Simulation summary

crystal, space group, theory, theoretical minimum direct band gap [eV], theoretical band gap with SOC [eV], ρ [g/cm3], energy relative to the most stable decomposition products [meV atom⁻¹]
ZnCdGe2N4, Pc, HSE06+D3, 2.90, 2.89, 6.60, 31